Simulation summary

At the r2SCAN with spin–orbit coupling level, C21H30CuF6Sb (space group R3) shows a spin-splitting energy ΔE (VB) of 13 meV and a spin splitting of the conduction band of 0.00 meV.
According to r2SCAN with spin–orbit coupling, CdNiF6 (space group R-3) has a spin-splitting energy ΔE (VB) of 0.00 meV, a valence-band spin-splitting coefficient α of 0.00 eV Å, a spin splitting of the conduction band of 0.00 meV and a spin-splitting coefficient αCB of 0.00 eV Å.
According to r2SCAN with spin–orbit coupling, OPb (space group P63mc) has a spin-splitting energy ΔE (VB) of 0.00 meV, a spin splitting of the conduction band of 0.00 meV and a spin-splitting coefficient αCB of 0.05 eV Å.
According to r2SCAN with spin–orbit coupling, CdNa2OTe (space group P4/mmm) has a spin-splitting energy ΔE (VB) of 0.00 meV, a valence-band spin-splitting coefficient α of 0.00 eV Å, a spin splitting of the conduction band of 0.00 meV and a spin-splitting coefficient αCB of 0.00 eV Å.